DFT results

Compound; Symmetry; Theory; Remark; ΔHf [eV atom⁻¹]
BiSbNb2O8; P-1; DFT (r2SCAN); -; -2.28
Ag4Pd4Ge; I4/mmm; GAM; -; -0.13
TiVTaC3; Imm2; SevenNet-l3i5 (machine-learned potential); -; -0.67
Hf4CuC2S; P-6m2; BEEF-vdW; -; -0.91
SrAgBi; P63/mmc; MACE-MPA-0+D3(BJ) (machine-learned potential); -; -0.62
SnPbSeTe; P4/nmm; r2SCAN+rVV10; -; -0.47
GeSbS3; R3m; hybrid DFT (HSE06); doubtful: it includes the strain energy of another functional's geometry; -0.05
InAl3Sb2P2; P3m1; hybrid DFT (HSE06); -; -0.36
Mn3AsTe4; I-42m; hybrid DFT (HSE06); "not the ground state; doubtful: it includes the strain energy of another functional's geometry"; -0.31
La7Al; Fm-3m; SevenNet-0 (machine-learned potential); -; -0.05
KAg2PS4; I-42m; SevenNet-l3i5 (machine-learned potential); -; -0.50
La2Al2Te; R-3m; DFT-PBEsol; -; -0.94